{"formula": "rock-salt MgO:Ga,Li with 2 Ga_Mg and 2 Li_Mg in 16 formula units", "case": "stress-free P4/mmm structure, most stable ordering found, pseudocubic frame with a ≤ b ≤ c", "xc": "PBEsol on r²SCAN+rVV10 geometries", "remark": "not checked against measurements", "average BEC of Mg along a [e]": 1.95, "mean Born charge of magnesium in the b direction [e]": 1.97, "mean magnesium Born dynamical charge along c [e]": 1.97, "average BEC of Li along a [e]": 1.04, "mean Born charge of lithium in the b direction [e]": 1.21, "mean lithium Born dynamical charge along c [e]": 1.21}